Within optB86b-vdW, MoFe2B4 (001) (Immm, orthorhombic) (slab thickness = 6.3 Å) is found to have an electronic density of states near the Fermi level (within about 0.2 eV) of 0.596 states/eV per atom, a spin polarization near EF of -26.31 % and a largest on-site spin moment of 1.536 μB.
Within GGA-PBE, the (110) surface of HfZrO4 (I41/a) (5.4 Å film) is found to have an E_vac − E_CBM of 2.6 eV.
Cd4STe2Se (Pmm2, orthorhombic) was studied in PET-OMat-S+D3(BJ) (machine-learned potential), where its compression modulus equals 46 GPa.
Within GGA-PBEsol, a (001) film of YNi (about 11 Å thick, with Si for the outermost Ni) is found to have an electronic density of states near the Fermi level (within about 0.2 eV) of 0.843 states/eV per atom.